crystal; case; theory; remark; result
free pair of neutral yttrium and silver atoms; lowest state found, referenced to the free atoms; scalar-relativistic CCSD(T); not checked against measurements; "interaction potential at an internuclear distance of 0.9 Å 328.5 eV; interaction potential at an internuclear distance of 1 Å 201.8 eV; interaction potential at an internuclear distance of 1.1 Å 127.3 eV; interaction potential at an internuclear distance of 1.2 Å 81.90 eV; interaction potential at an internuclear distance of 1.3 Å 53.32 eV; interaction potential at an internuclear distance of 1.5 Å 22.94 eV"
an isolated pair of neutral Be and Mo atoms; lowest electronic state found, relative to the separate atoms; scalar-relativistic PBE0; not checked against measurements; "interaction potential at an internuclear distance of 0.8 Å 83.55 eV; interaction potential at an internuclear distance of 0.9 Å 51.38 eV; interaction potential at an internuclear distance of 1 Å 31.79 eV; interaction potential at an internuclear distance of 1.1 Å 20.12 eV; interaction potential at an internuclear distance of 1.2 Å 13.29 eV; interaction potential at an internuclear distance of 1.3 Å 9.141 eV"
pair of neutral Nb atoms in vacuum; lowest state found, referenced to the free atoms; scalar-relativistic CCSD(T); not checked against measurements; "interaction potential at an internuclear distance of 0.5 Å 2469.5 eV; interaction potential at an internuclear distance of 0.6 Å 1374.2 eV; interaction potential at an internuclear distance of 0.7 Å 823.8 eV; interaction potential at an internuclear distance of 0.8 Å 504.6 eV; interaction potential at an internuclear distance of 0.9 Å 305.5 eV; interaction potential at an internuclear distance of 1 Å 183.1 eV"
an isolated pair of neutral Ge and Ru atoms; lowest electronic state found, relative to the separate atoms; scalar-relativistic PBE0; not checked against measurements; "interaction potential at an internuclear distance of 0.7 Å 636.6 eV; interaction potential at an internuclear distance of 0.8 Å 385.1 eV; interaction potential at an internuclear distance of 0.9 Å 241.2 eV; interaction potential at an internuclear distance of 1 Å 152.6 eV; interaction potential at an internuclear distance of 1.1 Å 96.36 eV; interaction potential at an internuclear distance of 1.2 Å 59.98 eV"